DFT results

intermetallic MnFe2 (#69), +1.5% shear strain between [001] and [100] by DFT (PBE) => density of electronic states g(E) within roughly 0.2 eV on either side of the Fermi level 1.165 states/eV per atom, Fermi-surface average of vF 2.972 10⁵ m/s, spin polarisation near the Fermi level 48.49 %, maximum site-projected spin moment 2.147 μB, energy relative to the unstrained structure 1.119 meV/atom, shear stress 2.100 GPa
CaMgH4 (P4/mmm) by DFT (PBEsol) => density of electronic states g(E) within roughly 0.2 eV on either side of the Fermi level 0.056 states/eV per atom, C11 94.28 GPa, C12 38.97 GPa, C13 20.04 GPa, C33 127.7 GPa, C44 -10.22 GPa
YPbPS (#123) by DFT (LDA) => density of electronic states g(E) within roughly 0.2 eV on either side of the Fermi level 0.058 states/eV per atom
Ga2NAs (#160), +1.5% uniaxial strain along [1-100] by DFT (PBE) => density of electronic states g(E) within roughly 0.2 eV on either side of the Fermi level 0.136 states/eV per atom, energy relative to the unstrained structure 1.279 meV/atom, uniaxial normal stress (compression negative) 1.396 GPa
Sn2GeSi (Pmm2), +1% biaxial strain in the (001) plane by DFT (r2SCAN) (remark: doubtful) => density of electronic states g(E) within roughly 0.2 eV on either side of the Fermi level 0.031 states/eV per atom
B1 cadmium telluride by DFT (PBE) => density of electronic states g(E) within roughly 0.2 eV on either side of the Fermi level 0.443 states/eV per atom, Fermi-surface average of vF 5.310 10⁵ m/s
purple gold (AuAl2), -0.5% uniaxial strain along [111] by DFT (r2SCAN) => density of electronic states g(E) within roughly 0.2 eV on either side of the Fermi level 0.294 states/eV per atom, Fermi-surface average of vF 11.18 10⁵ m/s, energy relative to the unstrained structure 0.228 meV/atom, uniaxial normal stress (compression negative) -0.783 GPa
Al2Ru (Fm-3m) by optB86b-vdW => density of electronic states g(E) within roughly 0.2 eV on either side of the Fermi level 0.410 states/eV per atom, Fermi-surface average of vF 7.699 10⁵ m/s, G_Hill 40.59 GPa, Hill Young's modulus EH 110.3 GPa, C11 185.7 GPa, C12 103.0 GPa
intermetallic Au2MnSn (#225) by DFT (PBEsol) => density of electronic states g(E) within roughly 0.2 eV on either side of the Fermi level 0.314 states/eV per atom, Fermi-surface average of vF 7.837 10⁵ m/s, spin polarisation near the Fermi level -36.80 %, maximum site-projected spin moment 3.898 μB
Pt2GeSi (P21/m) by DFT (PBE) => density of electronic states g(E) within roughly 0.2 eV on either side of the Fermi level 0.264 states/eV per atom
rhenium hafnium telluride (ReHfTe4) (#156) by r2SCAN+rVV10 => density of electronic states g(E) within roughly 0.2 eV on either side of the Fermi level 0.535 states/eV per atom, spin polarisation near the Fermi level 14.94 %, maximum site-projected spin moment 1.787 μB
ordered MnS0.5Te0.5 (#166), +2.4% uniaxial strain along [0001], other dimensions held by DFT (PBEsol) (remark: doubtful) => density of electronic states g(E) within roughly 0.2 eV on either side of the Fermi level 0.264 states/eV per atom
Hf3VCN3 (#107), +1% biaxial strain in the (001) plane by DFT (PBE) (remark: doubtful) => density of electronic states g(E) within roughly 0.2 eV on either side of the Fermi level 0.466 states/eV per atom, energy relative to the unstrained structure 4.161 meV/atom, avg. in-plane stress (+ = tension) 5.773 GPa
lithium cadmium hydride (LiCdH2) (#123), at 10 GPa by r2SCAN+D3(BJ) => density of electronic states g(E) within roughly 0.2 eV on either side of the Fermi level 0.142 states/eV per atom
NiAs-type NiTe (P63/mmc) by DFT (PBE) (remark: doubtful) => density of electronic states g(E) within roughly 0.2 eV on either side of the Fermi level 0.653 states/eV per atom, Fermi-surface average of vF 4.383 10⁵ m/s
C15 NaPt2 (Fd-3m) by DFT (PBEsol) (remark: doubtful) => density of electronic states g(E) within roughly 0.2 eV on either side of the Fermi level 0.421 states/eV per atom
CoTaSe2Te2 (#187) by DFT (LDA) => density of electronic states g(E) within roughly 0.2 eV on either side of the Fermi level 0.867 states/eV per atom
RuFeCSe, ultrathin sheet, on the lattice of RuFeCTe by DFT (PBEsol) => density of electronic states g(E) within roughly 0.2 eV on either side of the Fermi level 0.882 states/eV per atom, spin polarisation near the Fermi level -45.45 %, maximum site-projected spin moment 1.384 μB
cobalt palladium silicide (CoPd3Si4) (#6) by DFT (LDA) => density of electronic states g(E) within roughly 0.2 eV on either side of the Fermi level 0.289 states/eV per atom
BaSrSi4 (I-4m2), -0.75% biaxial strain in the (001) plane by DFT (PBE) => density of electronic states g(E) within roughly 0.2 eV on either side of the Fermi level 0.287 states/eV per atom
platinum palladium silicide (Pt3PdSi4) (#6), +1.2% biaxial strain in the (100) plane by DFT (PBEsol) => density of electronic states g(E) within roughly 0.2 eV on either side of the Fermi level 0.238 states/eV per atom, energy relative to the unstrained structure 3.850 meV/atom, avg. in-plane stress (+ = tension) 3.506 GPa
ZnGa2SiO6 (P4/mmm), on the lattice of ZnIn2SiO6 by DFT (PBE) => density of electronic states g(E) within roughly 0.2 eV on either side of the Fermi level 0.442 states/eV per atom
Pd2In3 (P-3m1), on the lattice of Ni2In3 by DFT (r2SCAN) => density of electronic states g(E) within roughly 0.2 eV on either side of the Fermi level 0.245 states/eV per atom
intermetallic Au3Zn (#221), on the lattice of Au3Cd by DFT (r2SCAN) => density of electronic states g(E) within roughly 0.2 eV on either side of the Fermi level 0.316 states/eV per atom